DFT results

orthorhombic Ti₆CO₂ (space group Pnnm); DFT-PBEsol; lowest optical phonon at the zone centre (negative if imaginary) 94.77 cm⁻¹
rhombohedral MgCdHg₂Te₄ (space group R3m); PET-OMat-S+D3(BJ) (machine-learned potential); volume 34.5 Å³ per atom
cubic CaMg₂La (space group Fm3̄m), V_Mg⁰, vs. pure elements, 32 atoms/cell; DFT (r2SCAN); formation energy 1.12 eV
(100) tetragonal CaPdAuGa₂ surface (space group P4/nmm), thickness t = 4.2 Å; r²SCAN+rVV10; surface energy 1.15 J/m²
(110) tetragonal RhPt₂Zn₃ surface (space group P4/mmm), thickness t = 10.7 Å; DFT-PBEsol; work function 5.06 eV
SrPb2F6 (space group Immm), (110) surface, 10.1 Å film; DFT-PBEsol; electron affinity 2.22 eV
rhombohedral FrRhF₆ (space group R3̄), Cl_F, sublattice concentration 1/18; hybrid DFT (HSE06) (remark: doubtful: the cells may differ in a second way, such as a distortion that only some of them made, so their differences needn't come from the stated change); theoretical widest gap near the Fermi level 2.134 eV; theoretical gap between filled and empty levels 1.677 eV
La2PtGa (space group P21/m); DFT (r2SCAN); density of states within about 0.2 eV of the Fermi level 0.819 states/eV per atom
(010) orthorhombic TiNb₂Mo₃ surface (space group Amm2), thickness t = 11.4 Å; hybrid DFT (HSE06); work function 4.65 eV
CaPtGe (space group P213); DFT (r2SCAN); bulk modulus 83 GPa
MnHgTe2 (space group R-3m), (11-20) surface, 5.7 Å film; DFT (r2SCAN); density of states within about 0.2 eV of the Fermi level 0.416 states/eV per atom; spin polarisation near the Fermi level 51.08 %; largest spin moment on one atom 3.919 μB
monoclinic ZrSe₃ (space group P2₁/m); r²SCAN+D3(BJ); theoretical band gap 0.62 eV [experimental value: optical gap = 1.25 eV (ZrSe3 type)]
K2CdCl4 (space group C2/m), (100) surface, 5.7 Å film; hybrid DFT (HSE06); ionization potential 6.78 eV
monoclinic Rb₂CaZn₂Se₂S₂ (space group Cm); DFT (r2SCAN); bulk modulus 30 GPa
(010) monoclinic Pd₆AuSb₂ surface (space group C2/m), thickness t = 4.1 Å; DFT (r2SCAN); surface energy 1.13 J/m²
(010) SrI2-type EuI₂ surface, thickness t = 14.8 Å; DFT (r2SCAN); largest spin moment on one atom 6.982 μB
rhombohedral Cd₅Zn₂S₆Se (space group R3m), Cd_Zn⁰ (next to 4 S), vs. pure elements, 42 atoms/cell; r²SCAN+D3(BJ); formation energy 0.06 eV
La8GeSe4S3 (space group R-3m), Br substituting for Se (site 2 of 2), 12.5% Br; r²SCAN+SOC; density of states within about 0.4 eV of the Fermi level 0.485 states/eV per atom
tetragonal MnSi₂ (space group I4/mmm); hybrid DFT (HSE06); theoretical band gap 0.00 eV
AsSCl (space group P3m1); HSE06+D3(BJ); theoretical band gap 2.00 eV
rhombohedral La₂SeF₂Cl₂ (space group R3̄m), isolated sheet, 1-layer slab; r²SCAN+rVV10 (remark: doubtful: it includes the strain energy of another functional's geometry); formation energy -3.38 eV per atom
(100) orthorhombic ordered Sb₂Se₁.₅Te₁.₅ surface (space group Immm), thickness t = 8.5 Å; DFT (r2SCAN); mean distance to the nearest neighbour 2.788 Å; distance between the film's outermost nuclei 7.250 Å; shortest distance between two atoms 2.615 Å
La3Co3Sb (space group P63/m), (0001) surface, 10.6 Å film; hybrid DFT (HSE06); net magnetic moment 0.48 μB per atom
MgZr2N (space group R3m), neutral O interstitial, 28-atom cell, from the pure elements; vdW-DF (remark: doubtful: it includes the strain energy of another functional's geometry); formation energy -5.02 eV